Computed values

tetragonal SnRhCu2 in P4/mmm, no. 123 by r²SCAN → Re(ε) at 633 nm -3.1, imaginary part of the dielectric constant at a wavelength of 633 nm 14
orthorhombic In4PdYb in Cmcm, no. 63 by r²SCAN → Re(ε) at 633 nm -12, imaginary part of the dielectric constant at a wavelength of 633 nm 27